Computed values

Calculations on the (001) surface plane of orthorhombic yttrium nickelate (5.1 Å film) with PBEsol yield a largest atomic spin magnetic moment of 0.639 Bohr magnetons.
Calculations on SnIrPtO6 (Cm) with HSE06+D3(BJ) (remark: doubtful: a missing or small moment may come from starting with too little spin, or none) yield a largest atomic spin magnetic moment of 0.000 Bohr magnetons.
With vdW-DF2, we obtain for RbCrCl3 (C2/c) (remark: not the ground state) a largest atomic spin magnetic moment of 3.834 Bohr magnetons.
With r2SCAN+rVV10, we obtain for a neutral phosphorus vacancy (VP) (site 6 of 8) in InGa2Al5P8 (Pm) (32-atom cell) a largest atomic spin magnetic moment of 0.097 Bohr magnetons.
Calculations on stannite-type copper cobalt tin selenide with r2SCAN+rVV10 yield a largest atomic spin magnetic moment of 2.292 Bohr magnetons.
Calculations on sulfur incorporated on the fluorine sublattice (SF) in cesium strontium trifluoride (CsSrF3) (Pm-3m) (1 in 21) with PBEsol (remark: doubtful: two programs disagree under PBEsol) yield a largest atomic spin magnetic moment of 0.755 Bohr magnetons.
Calculations on arsenic incorporated on the tellurium sublattice (AsTe) in Ra2TeF2 (I4/mmm) (1 in 5) with PBEsol+SOC (remark: doubtful: differences from other cells or methods may come from unequal k-meshes, smearings or other settings) yield a largest atomic spin magnetic moment of 0.260 Bohr magnetons.
With HSE06, we obtain for germanium incorporated on the boron sublattice (GeB) in BaBF5 (Pmn2_1) (1 in 4) (remark: doubtful) a largest atomic spin magnetic moment of 0.198 Bohr magnetons.
Calculations on the (0001) surface of NpCl3 (P63/m) (6.3 Å film) with PBEsol yield a largest atomic spin magnetic moment of 3.756 Bohr magnetons.
Calculations on Hf4VS8Se2 (Cm) with r2SCAN+D3(BJ) yield a largest atomic spin magnetic moment of 1.115 Bohr magnetons.
Calculations on neodymium tribromide (NdBr3) (Cmcm) with LDA yield a largest atomic spin magnetic moment of 3.123 Bohr magnetons.
Calculations on a neutral copper interstitial (Cu_i) in calcium pyroselenite (CaSe2O5) (C2/c) (32-atom cell) with r2SCAN+D3(BJ)-ATM (remark: doubtful: differences from other cells or methods may come from unequal k-meshes, smearings or other settings) yield a largest atomic spin magnetic moment of 0.175 Bohr magnetons.
Calculations on L12 MnNi3 (Pm-3m) with HSE06 yield a largest atomic spin magnetic moment of 3.898 Bohr magnetons. In the lab, it shows an ordered moment of 3.2 μB (for Mn, ordered alloy).
Calculations on the (11-20) surface of Tl2MnSnCl6 (R-3) (3.7 Å film) with HSE12 (remark: not the ground state; doubtful: the result may have an error that comes from the set-up or the analysis) yield a largest atomic spin magnetic moment of 4.500 Bohr magnetons.
With LDA+U, we obtain for Ca3Mn6SI17 (Cm) a largest atomic spin magnetic moment of 4.568 Bohr magnetons.
With HISS, we obtain for CoO8Cl2 (R-3) a largest atomic spin magnetic moment of 2.741 Bohr magnetons.
Calculations on PrTeCl (P4/nmm) with PBEsol+U yield a largest atomic spin magnetic moment of 1.925 Bohr magnetons.
With r2SCAN, we obtain for Ca2Mn2VO8 (C2) a largest atomic spin magnetic moment of 2.715 Bohr magnetons and an E_mix (ref. Ca2V3O8 and Ca2Mn3O8, both C2/m) of -16.84 meV atom⁻¹.
Calculations on H2VSeO5 (P-1) with LDA yield a largest atomic spin magnetic moment of 1.101 Bohr magnetons.
With HSE12, we obtain for MnSnIn4S8 (R3m) (remark: not the ground state) a largest atomic spin magnetic moment of 4.053 Bohr magnetons.
With r2SCAN+rVV10, we obtain for BaCuCrTe3 (P2_1/m) a largest atomic spin magnetic moment of 3.356 Bohr magnetons.
With HSE06, we obtain for the (100) surface plane of GdCuO3 (Pnma) (12.5 Å film) a largest atomic spin magnetic moment of 6.942 Bohr magnetons.
With r2SCAN, we obtain for the (11-20) surface of FrCrSe2 (R3m) (5.8 Å film) a largest atomic spin magnetic moment of 3.386 Bohr magnetons.
With SCAN, we obtain for Na2ScCrO4 (P2/m) a largest atomic spin magnetic moment of 2.827 Bohr magnetons.